DFT results

Calculations on In4AlPAs4 (R3m) with DFT (PBEsol) yield a softest optical mode frequency at q = 0 (negative if unstable) of 32.80 cm^-1.

With r2SCAN meta-GGA, we obtain for In2AlGa3Sb6 (No. 1) a formation enthalpy of -0.24 eV per atom.

With r2SCAN meta-GGA, we obtain for Al5P3As2 (No. 160) (+1.2% biaxial strain in the (0001) plane) (remark: without LO-TO splitting) a top zone-centre optical mode of 466 cm^-1.

With rVV10, we obtain for CO2 (R-3c) (at 3 GPa) a softest optical mode frequency at q = 0 (negative if unstable) of 51.72 cm^-1.

Calculations on HfCrPt4 (No. 47) (on the lattice of HfMoPt4) with r2SCAN meta-GGA (remark: doubtful; without LO-TO splitting) yield a top zone-centre optical mode of 196 cm^-1.

With PET-MAD-S 1.6 (machine-learned potential), we obtain for MoWGe4 (No. 65) a softest optical mode frequency at q = 0 (negative if unstable) of 141.6 cm^-1.

With DFT (PBEsol), we obtain for Ti2WAl5 (No. 25) a softest optical mode frequency at q = 0 (negative if unstable) of 145.2 cm^-1, a λ of 0.446 and an electronic mean free path ℓ at room temperature of 4.837 nm.

With HSE06 hybrid DFT, we obtain for Pb4CdSTe4 (No. 166) a softest optical mode frequency at q = 0 (negative if unstable) of 23.17 cm^-1.